* BiCuNpO6 (bismuth copper neptunium oxide) (Cc): r²SCAN+U quadrupole coupling size (Cu) 93.4 MHz, highest NQR line (Cu) 46.7 MHz
* KVAsI6 (P312): r²SCAN+U+rVV10 largest spin moment within a sphere 2.66 μB
* EuCdO2H2Cl2 (P3m1): r²SCAN colour CIELAB (L*) 39, colour CIELAB (a*) 1, colour CIELAB (b*) 14, colour CIELAB (C*) 14
* Ag3FeAs2O8 (C2/m): r²SCAN+U electron density of states mass 0.37 m_e, effective density of conduction states at 300 K 5.6e+18 per cm³, distance to the next conduction band of its spin 0.34 eV, hole mass 5.1 m_e, hole density of states mass 7.6 m_e, effective density of valence states at 300 K 5.3e+20 per cm³